| Crystal | Symmetry | System | Method | Ti–Ga nearest-neighbour bond length for charge +2 [Å] | Ti–Ga nearest-neighbour bond length for charge +1 [Å] |
|---|---|---|---|---|---|
| luzonite Ga3AlAs4 | P-43m | interstitial Ti, an ordered alloy | DD-RSH-CAM | 2.68 | 2.63 |